Simulation summary

[r2SCAN+SOC] Y₆Sb₅Se (C2/m, No. 12), neutral N interstitial, 36-atom cell, chemical potentials of the pure elements (remark: doubtful: it includes the strain energy of another functional's geometry): formation energy = 0.26 eV
[HSE06] Ti₂NbZn (P4/mmm, No. 123), neutral vacant Ti site, 32 atoms per supercell: mean density of states in a window of roughly ±0.4 eV centred on EF = 0.766 states/eV per atom
[r²SCAN] WPt6Au (P4/mmm), neutral Pt-on-W antisite, 32-atom cell: mean density of states in a window of roughly ±0.4 eV centred on EF = 0.825 states/eV per atom
[r²SCAN] TlHF2 (C2/m): cell volume per atom = 19.3 Å³ per atom
[r2SCAN+SOC] hexagonal tungsten carbide (P6̄m2, No. 187), Mg on the W site, x_Mg = 4.17%: mean density of states in a window of roughly ±0.4 eV centred on EF = 0.229 states/eV per atom
[r²SCAN] (110) Ca₃Mg₂Al surface (P4/mmm, No. 123), 5.4 Å thick layer: average distance from each atom to its closest neighbor = 3.231 Å, vertical distance between the film's topmost and bottommost nuclei = 3.197 Å, smallest interatomic separation = 3.198 Å
[PET-OMAD-S (machine-learned potential)] RuIr₄ (R3̄m, No. 166): elastic constant C44 = 238.2 GPa, Poisson's ratio (Voigt–Reuss–Hill average) = 0.221, polycrystalline longitudinal elastic wave velocity vl = 5.864 km s⁻¹, transverse acoustic velocity vT in polycrystalline form = 3.508 km s⁻¹, Debye temperature derived from elastic moduli = 480.7 K
[r2SCAN+SOC] Ba₂Sr₂Ca₃ (R3̄m, No. 166), neutral Sr antisite on the Ca site (next to 2 Ba and 6 Sr), 28 atoms per supercell: mean density of states in a window of roughly ±0.4 eV centred on EF = 1.384 states/eV per atom
[GGA-PBEsol] In₂AlNP₂ (Imm2, No. 44) (remark: without LO-TO splitting): highest optical phonon frequency at Γ = 461 cm-1
[GGA-PBEsol] (110) GaAl₄N₅ surface (I4/m, No. 87), 18.3 Å thick layer: ionization potential = 5.16 eV
[PET-OMat-S (machine-learned potential)] NiCu4 (I4/mmm), (101) surface, 9.9 Å film: surface energy per unit area = 1.86 J/m2
[GGA-PBEsol] HfZr₃Pd₄Ge₄ (Pm, No. 6): transverse acoustic velocity vT in polycrystalline form = 2.970 km s⁻¹, Debye temperature derived from elastic moduli = 385.9 K
[r²SCAN] LaPd₄Al₂ (I4/mmm, No. 139): cell volume per atom = 17.3 Å³ per atom
[HSE06] Co₂B (dicobalt boride) (I4/mcm, No. 140), (100)-oriented surface, 9.8 Å thick layer: theoretical bandgap = 0.00 eV; vs observed: bulk Co2B (I4/mcm): band gap 0 eV (a metal, no gap)
[GGA-PBEsol] Ti3Co2Ga3 (P-62m), (10-10) surface, 11.4 Å film: surface energy per unit area = 2.49 J/m2
[GGA-PBEsol] GaNbO₄ (gallium niobate) (I4̄, No. 82), Zr on the Nb site, sublattice concentration 1/4: total spin magnetic moment of the cell = 1 μB, largest on-site spin moment = 0.165 μB
[r²SCAN] RhCoZnSn (F-43m), (110) surface, 6.4 Å film (remark: doubtful): degree of spin polarisation around EF = -18.95 %
[vdW-DF2] Hf₃ZrS₅Te₃ (Pm, No. 6), Bi on the Te site (next to 2 Hf and 1 Zr), sublattice concentration 1/6 (remark: doubtful: it includes the strain energy of another functional's geometry): energy of substitution = 1.46 eV
[SG4] Zr₄CoGa (P4/mcc, No. 124): mean density of states in a window of roughly ±0.4 eV centred on EF = 1.284 states/eV per atom
[HISS] Sr₂YRh₄Sb₃ (P4̄m2, No. 115), neutral native Sr interstitial, 30 atoms per supercell (remark: doubtful: the average over energy may be far from the value at the Fermi level itself, and can even change the other way): mean density of states in a window of roughly ±0.4 eV centred on EF = 0.377 states/eV per atom
[GGA-PBEsol] (100) MgLaGa₂Al surface (I4̄m2, No. 119), 4.3 Å thick layer: surface energy per unit area = 1.12 J/m2
[r²SCAN] InGa₅Sb₆ (P3m1, No. 156), neutral vacant Sb site (site 1 of 6), 36 atoms per supercell: average outward displacement of the defect's nearest neighbors = -0.403 Å, maximum host-atom displacement Δr_max = 0.501 Å
[HISS] (100) RuPtNi₂ surface (I4̄m2, No. 119), 7.3 Å thick layer: mean density of states in a window of roughly ±0.2 eV centred on EF = 0.715 states/eV per atom
[r²SCAN] BaHfSe3 (Cmcm), (010) surface, 10.7 Å film: surface energy per unit area = 0.26 J/m2
[LDA] Ti₃InN (C2/m, No. 12): mean density of states in a window of roughly ±0.4 eV centred on EF = 0.718 states/eV per atom
[r²SCAN] SrZrTeO₆ (P312, No. 149), Ti on the Zr site, sublattice concentration 1/6: cell length a = 5.377 Å, cell length c = 5.289 Å, mean dopant–neighbour distance over the 6 closest atoms = 1.979 Å, ΔV/V (per-atom volumes) = -1.070 %
[r2SCAN+rVV10] PbO (Pnma), sheet, 2 layers: directionally averaged hole effective mass (harmonic mean) = 2.474 m0
[PBE0-1/3] VPO₄F (P1̄, No. 2), neutral P antisite on the vanadium site (site 2 of 2), 28 atoms per supercell (remark: doubtful: the run may have ended in a false, metastable or unconverged electronic or spin state): theoretical largest eigenvalue gap in the neighborhood of the Fermi level = 1.865 eV, theoretical energy gap between occupied and unoccupied states = 0.474 eV, largest on-site spin moment = 1.271 μB
[HISS] (100) FrNaH₂ surface (P4/nmm, No. 129), 18.0 Å thick layer: theoretical bandgap = 3.67 eV
[HSE06] CsRb₂Mg₁₂As₉ (Cmmm, No. 65): theoretical bandgap = 1.78 eV
[optB88-vdW] (101̄0) RhAl₂ surface (P6̄2m, No. 189), 18.4 Å thick layer: theoretical bandgap = 0.00 eV
[HSE06] ScFe4Si2 (P42/mnm), (001) surface, 9.3 Å film (remark: doubtful: it includes the strain energy of another functional's geometry): surface energy per unit area = 1.62 J/m2